DFT results

| formula | symmetry | case | measured | method | remark | result |
|---|---|---|---|---|---|---|
| C14H14N4O4 | P-1 | +1.5% biaxial strain in the (001) plane | - | DD-r2SCANH | - | calculated minimum direct energy gap 4.914 eV |
| CO2 | P42/mnm | - | CO2 (solid, Pa-3): Young's modulus = 13.12 GPa (80 K) | HSE06+D3 | - | calculated minimum direct energy gap 8.740 eV; arithmetic mean of the Voigt and Reuss shear moduli 2.70 GPa; VRH-averaged elastic modulus E 7.08 GPa; second-order elastic constant C11 6.37 GPa; second-order elastic constant C12 5.83 GPa; second-order elastic constant C13 5.49 GPa |
| Pb2ZnO2Cl2 | #12 | - | - | HSE06 | - | calculated minimum direct energy gap 3.650 eV |
| ordered Ge0.75Si0.25 | #11 | biaxial ε_∥ = +1%, (001) plane | - | r²SCAN | - | calculated minimum direct energy gap 0.203 eV |
| Ga5BN5P | #8 | - | - | HSE06 | - | calculated minimum direct energy gap 0.832 eV |
| LaAgSbF | #129 | - | - | HSEsol | doubtful: the gap is so narrow that the bands may be crossed or inverted | calculated minimum direct energy gap 0.197 eV |
| MgAg2SiS2Se2 | #5 | - | - | LDA | - | calculated minimum direct energy gap 1.224 eV |
| CoSCl | #12 | - | - | DD-RSH-CAM | - | calculated minimum direct energy gap 3.051 eV |
| Mg2Ti2Ir2InAl | #115 | biaxial ε_∥ = +1%, (001) plane | - | HSE06 | - | calculated minimum direct energy gap 1.587 eV; median ħω of optical transitions 3.483 eV; energy difference ΔE with respect to the unstrained lattice 1.270 meV per atom; mean in-plane stress σ_∥ (positive = tensile) 1.462 GPa |
| ordered NaBr0.5I0.5 | #123 | - | - | GW (G0W0 from PBEsol) | - | calculated minimum direct energy gap 6.064 eV |
| Ge6Se5Te | C2/m | - | - | r²SCAN | - | calculated minimum direct energy gap 0.188 eV |
| lead selenide (PbSe) | #160 | - | PbSe (rocksalt, Fm-3m): smallest direct gap = 0.29 eV (300 K) | WC | - | calculated minimum direct energy gap 1.512 eV |
| Hg2Cd4S3Se3 | P3m1 | at 3 GPa | - | HSE06 | - | calculated minimum direct energy gap 1.062 eV |
| Ga2Al2BAs5 | #160 | - | - | HLE17 | - | calculated minimum direct energy gap 0.317 eV |
| Pb2ZrO2Se2 | #139 | +2% [110] uniaxial strain | - | HSE06 | - | calculated minimum direct energy gap 2.191 eV; hole conductivity effective mass (directional harmonic mean) 0.263 m_e; energy difference ΔE with respect to the unstrained lattice 5.332 meV per atom; uniaxial stress (tension positive) 4.126 GPa |
| C14H12N2O4 | P-1 | - | - | RS-DDH | - | calculated minimum direct energy gap 5.399 eV |